DFT results

Crystal	Space group	Method	Computed smallest valence-to-conduction band separation at the same k-point [eV]
CaSn$_4$Te$_5$	Imm2, orthorhombic	DFT-HSE06	0.55